DFT results

| Compound | Symmetry | Theory | Average bond length from Te to its 12 closest atoms [Å] | Average bond length from Se to its 12 closest atoms [Å] |
|---|---|---|---|---|
| La4S2TeSeH4 | C2/m | DFT-r2SCAN | 3.209 | 3.190 |